DFT results

According to r2SCAN+U, La2MgNiO6 (space group R-3, #148) has an electron occupation of the 2p subshell per oxygen atom of 4.9 and a centre of gravity of the occupied O 2p states with respect to the top of the valence band of -2.01 eV.

At the r²SCAN level, Fr3Al2H9 (space group P63/mmc) shows an electron occupation of the 3p subshell per aluminum atom of 2.1, a centre of gravity of the occupied Al 3p states with respect to the top of the valence band of -2.66 eV, an electron occupation of the 1s subshell per hydrogen atom of 1.3 and a centre of gravity of the occupied H 1s states with respect to the top of the valence band of -1.69 eV.